Computed values

formula & symmetry & theory & result \\
\hline
V$_{3}$BC$_{2}$ & Cmcm & DFT (PBE) & crystal density 5.70 g cm⁻³; cohesive energy of the solid 6.94 eV atom⁻¹; electronic density of states at the Fermi level N(E$_{F}$) 0.48 per eV per atom \\
Fe$_{3}$CoP$_{2}$ & Pmc2$_{1}$ & DFT (PBE) & crystal density 7.36 g cm⁻³; decomposition energy (negative if stable) -4 meV/atom; cohesive energy of the solid 4.97 eV atom⁻¹; electronic density of states at the Fermi level N(E$_{F}$) 0.72 per eV per atom \\